Simulation summary

formula	method	remark	κ_L,max/κ_L,min at 300 K (HSE06, BTE)	lowest directional lattice thermal conductivity at 300 K from the Boltzmann transport equation with HSE06 [W/(m K)]	Tr(κ_ph)/3 at 300 K at the HSE06 level [W/(m K)]
orthorhombic CrVO4	Boltzmann equation in the hybrid HSE06	without scattering by spins	1.12	26.73	28.35